Simulation summary

1. pristine W(110), surface W atom (bonded to 10 W, and to Cl of the adsorbate; level with the adsorbate-free surface's top heavy atom; one of 3 alike) beside reacted SiMe3Cl (split into C3H9Si (on W) and Cl (on W)), θ = 0.88 nm⁻²: r2SCAN on r2SCAN+rVV10 geometries (remark: other products may be lower) ground-state q_Bader(W) 0.09 e, net Bader charge of the core-ionized tungsten atom, core-hole charge included -0.47 e
2. 2H-tungsten diselenide, point defect N(Se), 2H polytype, at the measured lattice, charge -1, atom: W with 1 N at 2.02 Å and 5 Se at 2.54 to 2.55 Å, 2.0 Å from the defect: DFT (r2SCAN) W Bader charge q (ground state) 1.32 e, shift in the QTAIM atomic charge of W from its value in the defect-free crystal 0.22 e